Relaxed structures from a DFT study of ZnSe (F-43m); in tension along [110]

They can include metastable forms, forms that only their symmetry keeps from distorting, and reference structures, such as a clean host or a free molecule. Many lattices were held, and may come from another functional.

The crystal (ZnSe), relaxed in r2SCAN with its tensile strain held at 1% and its other strains free:
{"group": "Imm2", "cell": {"a": 4.008, "b": 4.048, "c": 5.635}, "sites": [["Se", "2b", 0, 0.5, 0.7508], ["Zn", "2a", 0, 0, 0.9992]]}

The crystal (ZnSe), relaxed in r2SCAN with its tensile strain held at 2.5% and its other strains free:
{"group": "Imm2", "cell": {"a": 4.008, "b": 4.108, "c": 5.585}, "sites": [["Se", "2b", 0, 0.5, 0.7521], ["Zn", "2a", 0, 0, 0.9979]]}

The crystal (ZnSe), relaxed in r2SCAN with its tensile strain held at 5% and its other strains free:
{"group": "Imm2", "cell": {"a": 4.013, "b": 4.208, "c": 5.492}, "sites": [["Se", "2b", 0, 0.5, 0.7539], ["Zn", "2a", 0, 0, 0.9961]]}

The crystal (ZnSe), relaxed in r2SCAN with its tensile strain held at 7.5% and its other strains free:
{"group": "Imm2", "cell": {"a": 4.017, "b": 4.308, "c": 5.4}, "sites": [["Se", "2b", 0, 0.5, 0.7555], ["Zn", "2a", 0, 0, 0.9945]]}

The crystal (ZnSe), relaxed in r2SCAN with its tensile strain held at 10% and its other strains free:
{"group": "Imm2", "cell": {"a": 4.02, "b": 4.408, "c": 5.306}, "sites": [["Se", "2b", 0, 0.5, 0.7572], ["Zn", "2a", 0, 0, 0.9928]]}

The crystal (ZnSe), relaxed in r2SCAN with its tensile strain held at 12.5% and its other strains free:
{"group": "Imm2", "cell": {"a": 4.033, "b": 4.509, "c": 5.201}, "sites": [["Se", "2b", 0, 0.5, 0.7583], ["Zn", "2a", 0, 0, 0.9917]]}

The crystal (ZnSe), relaxed in r2SCAN with its tensile strain held at 15% and its other strains free:
{"group": "Imm2", "cell": {"a": 4.039, "b": 4.609, "c": 5.099}, "sites": [["Se", "2b", 0, 0.5, 0.7596], ["Zn", "2a", 0, 0, 0.9904]]}

The crystal (ZnSe), relaxed in r2SCAN with its tensile strain held at 17.5% and its other strains free:
{"group": "Imm2", "cell": {"a": 4.042, "b": 4.709, "c": 5.0}, "sites": [["Se", "2b", 0, 0.5, 0.7612], ["Zn", "2a", 0, 0, 0.9888]]}

The crystal (ZnSe), relaxed in r2SCAN with its tensile strain held at 20% and its other strains free:
{"group": "Imm2", "cell": {"a": 4.052, "b": 4.809, "c": 4.885}, "sites": [["Se", "2b", 0, 0.5, 0.7625], ["Zn", "2a", 0, 0, 0.9875]]}

The crystal (ZnSe), relaxed in r2SCAN with its tensile strain held at 22.5% and its other strains free:
{"group": "Imm2", "cell": {"a": 4.057, "b": 4.909, "c": 4.775}, "sites": [["Se", "2b", 0, 0.5, 0.7642], ["Zn", "2a", 0, 0, 0.9858]]}

The crystal (ZnSe), relaxed in r2SCAN with its tensile strain held at 25% and its other strains free:
{"group": "Imm2", "cell": {"a": 4.057, "b": 5.01, "c": 4.672}, "sites": [["Se", "2b", 0, 0.5, 0.7661], ["Zn", "2a", 0, 0, 0.9839]]}

The crystal (ZnSe), relaxed in r2SCAN with its tensile strain held at 30% and its other strains free:
{"group": "Imm2", "cell": {"a": 4.054, "b": 5.21, "c": 4.456}, "sites": [["Se", "2b", 0, 0.5, 0.7709], ["Zn", "2a", 0, 0, 0.9791]]}

The crystal (ZnSe), relaxed in r2SCAN with its tensile strain held at 32.5% and its other strains free:
{"group": "Imm2", "cell": {"a": 4.043, "b": 5.31, "c": 4.358}, "sites": [["Se", "2b", 0, 0.5, 0.7742], ["Zn", "2a", 0, 0, 0.9758]]}

The crystal (ZnSe), relaxed in r2SCAN with its tensile strain held at 35% and its other strains free:
{"group": "Imm2", "cell": {"a": 4.023, "b": 5.41, "c": 4.266}, "sites": [["Se", "2b", 0, 0.5, 0.7784], ["Zn", "2a", 0, 0, 0.9716]]}

The crystal (ZnSe), relaxed in r2SCAN with its tensile strain held at 27.5% and its other strains free:
{"group": "Imm2", "cell": {"a": 4.056, "b": 5.11, "c": 4.568}, "sites": [["Se", "2b", 0, 0.5, 0.7682], ["Zn", "2a", 0, 0, 0.9818]]}

The crystal (ZnSe), relaxed in PBEsol with its tensile strain held at 1% and its other strains free:
{"group": "Imm2", "cell": {"a": 3.987, "b": 4.026, "c": 5.603}, "sites": [["Se", "2b", 0, 0.5, 0.7509], ["Zn", "2a", 0, 0, 0.9991]]}

The crystal (ZnSe), relaxed in PBEsol with its tensile strain held at 2.5% and its other strains free:
{"group": "Imm2", "cell": {"a": 3.986, "b": 4.086, "c": 5.552}, "sites": [["Se", "2b", 0, 0.5, 0.7522], ["Zn", "2a", 0, 0, 0.9978]]}

The crystal (ZnSe), relaxed in PBEsol with its tensile strain held at 5% and its other strains free:
{"group": "Imm2", "cell": {"a": 3.99, "b": 4.185, "c": 5.46}, "sites": [["Se", "2b", 0, 0.5, 0.7541], ["Zn", "2a", 0, 0, 0.9959]]}

The crystal (ZnSe), relaxed in PBEsol with its tensile strain held at 7.5% and its other strains free:
{"group": "Imm2", "cell": {"a": 3.995, "b": 4.285, "c": 5.366}, "sites": [["Se", "2b", 0, 0.5, 0.7559], ["Zn", "2a", 0, 0, 0.9941]]}

The crystal (ZnSe), relaxed in PBEsol with its tensile strain held at 10% and its other strains free:
{"group": "Imm2", "cell": {"a": 4.0, "b": 4.385, "c": 5.27}, "sites": [["Se", "2b", 0, 0.5, 0.7575], ["Zn", "2a", 0, 0, 0.9925]]}

The crystal (ZnSe), relaxed in PBEsol with its tensile strain held at 12.5% and its other strains free:
{"group": "Imm2", "cell": {"a": 4.007, "b": 4.484, "c": 5.169}, "sites": [["Se", "2b", 0, 0.5, 0.759], ["Zn", "2a", 0, 0, 0.991]]}

The crystal (ZnSe), relaxed in PBEsol with its tensile strain held at 15% and its other strains free:
{"group": "Imm2", "cell": {"a": 4.014, "b": 4.584, "c": 5.06}, "sites": [["Se", "2b", 0, 0.5, 0.7606], ["Zn", "2a", 0, 0, 0.9894]]}

The crystal (ZnSe), relaxed in PBEsol with its tensile strain held at 17.5% and its other strains free:
{"group": "Imm2", "cell": {"a": 4.024, "b": 4.684, "c": 4.948}, "sites": [["Se", "2b", 0, 0.5, 0.7623], ["Zn", "2a", 0, 0, 0.9877]]}

The crystal (ZnSe), relaxed in PBEsol with its tensile strain held at 20% and its other strains free:
{"group": "Imm2", "cell": {"a": 4.029, "b": 4.783, "c": 4.831}, "sites": [["Se", "2b", 0, 0.5, 0.7642], ["Zn", "2a", 0, 0, 0.9858]]}

The crystal (ZnSe), relaxed in PBEsol with its tensile strain held at 22.5% and its other strains free:
{"group": "Imm2", "cell": {"a": 4.037, "b": 4.883, "c": 4.709}, "sites": [["Se", "2b", 0, 0.5, 0.7663], ["Zn", "2a", 0, 0, 0.9837]]}

The crystal (ZnSe), relaxed in PBEsol with its tensile strain held at 30% and its other strains free:
{"group": "Imm2", "cell": {"a": 4.023, "b": 5.182, "c": 4.307}, "sites": [["Se", "2b", 0, 0.5, 0.779], ["Zn", "2a", 0, 0, 0.971]]}

The crystal (ZnSe), relaxed in PBEsol with its tensile strain held at 27.5% and its other strains free:
{"group": "Imm2", "cell": {"a": 4.034, "b": 5.082, "c": 4.445}, "sites": [["Se", "2b", 0, 0.5, 0.7735], ["Zn", "2a", 0, 0, 0.9765]]}

The crystal (ZnSe), relaxed in PBEsol with its tensile strain held at 25% and its other strains free:
{"group": "Imm2", "cell": {"a": 4.037, "b": 4.983, "c": 4.58}, "sites": [["Se", "2b", 0, 0.5, 0.7695], ["Zn", "2a", 0, 0, 0.9805]]}

The crystal (ZnSe), relaxed in RPBE with its tensile strain held at 1% and its other strains free:
{"group": "Imm2", "cell": {"a": 4.108, "b": 4.15, "c": 5.778}, "sites": [["Se", "2b", 0, 0.5, 0.7507], ["Zn", "2a", 0, 0, 0.9993]]}

The crystal (ZnSe), relaxed in RPBE with its tensile strain held at 2.5% and its other strains free:
{"group": "Imm2", "cell": {"a": 4.109, "b": 4.212, "c": 5.731}, "sites": [["Se", "2b", 0, 0.5, 0.7517], ["Zn", "2a", 0, 0, 0.9983]]}

The crystal (ZnSe), relaxed in RPBE with its tensile strain held at 5% and its other strains free:
{"group": "Imm2", "cell": {"a": 4.11, "b": 4.315, "c": 5.652}, "sites": [["Se", "2b", 0, 0.5, 0.7532], ["Zn", "2a", 0, 0, 0.9968]]}

The crystal (ZnSe), relaxed in RPBE with its tensile strain held at 7.5% and its other strains free:
{"group": "Imm2", "cell": {"a": 4.112, "b": 4.417, "c": 5.572}, "sites": [["Se", "2b", 0, 0.5, 0.7543], ["Zn", "2a", 0, 0, 0.9957]]}

The crystal (ZnSe), relaxed in RPBE with its tensile strain held at 10% and its other strains free:
{"group": "Imm2", "cell": {"a": 4.114, "b": 4.52, "c": 5.491}, "sites": [["Se", "2b", 0, 0.5, 0.7553], ["Zn", "2a", 0, 0, 0.9947]]}

The crystal (ZnSe), relaxed in RPBE with its tensile strain held at 12.5% and its other strains free:
{"group": "Imm2", "cell": {"a": 4.117, "b": 4.623, "c": 5.411}, "sites": [["Se", "2b", 0, 0.5, 0.7561], ["Zn", "2a", 0, 0, 0.9939]]}

The crystal (ZnSe), relaxed in RPBE with its tensile strain held at 15% and its other strains free:
{"group": "Imm2", "cell": {"a": 4.121, "b": 4.725, "c": 5.332}, "sites": [["Se", "2b", 0, 0.5, 0.7567], ["Zn", "2a", 0, 0, 0.9933]]}

The crystal (ZnSe), relaxed in RPBE with its tensile strain held at 17.5% and its other strains free:
{"group": "Imm2", "cell": {"a": 4.123, "b": 4.828, "c": 5.249}, "sites": [["Se", "2b", 0, 0.5, 0.7572], ["Zn", "2a", 0, 0, 0.9928]]}

The crystal (ZnSe), relaxed in RPBE with its tensile strain held at 20% and its other strains free:
{"group": "Imm2", "cell": {"a": 4.126, "b": 4.931, "c": 5.17}, "sites": [["Se", "2b", 0, 0.5, 0.7577], ["Zn", "2a", 0, 0, 0.9923]]}

The crystal (ZnSe), relaxed in RPBE with its tensile strain held at 22.5% and its other strains free:
{"group": "Imm2", "cell": {"a": 4.128, "b": 5.034, "c": 5.095}, "sites": [["Se", "2b", 0, 0.5, 0.7581], ["Zn", "2a", 0, 0, 0.9919]]}

The crystal (ZnSe), relaxed in RPBE with its tensile strain held at 27.5% and its other strains free:
{"group": "Imm2", "cell": {"a": 4.131, "b": 5.239, "c": 4.95}, "sites": [["Se", "2a", 0, 0, 0.7586], ["Zn", "2b", 0, 0.5, 0.9914]]}

The crystal (ZnSe), relaxed in RPBE with its tensile strain held at 30% and its other strains free:
{"group": "Imm2", "cell": {"a": 4.131, "b": 5.342, "c": 4.884}, "sites": [["Se", "2b", 0, 0.5, 0.7588], ["Zn", "2a", 0, 0, 0.9912]]}

The crystal (ZnSe), relaxed in RPBE with its tensile strain held at 25% and its other strains free:
{"group": "Imm2", "cell": {"a": 4.13, "b": 5.136, "c": 5.021}, "sites": [["Se", "2a", 0, 0, 0.7583], ["Zn", "2b", 0, 0.5, 0.9917]]}
